unsupported (101) nanosheet comprising 6 cationic layers of t-HfO2 (P42/nmc), indexed on a 3.6 × 3.6 × 5.2 Å cell, bare, doped with 1 Ce for Hf per 45 Å² cell, dopants in the second cation layer; r2SCAN on r2SCAN+rVV10 geometries (remark: the same calculation in r2SCAN+rVV10 missed its lab check; the doped film is only metastable); segregation energy from the film's middle (negative if favorable): -0.029 eV per Ce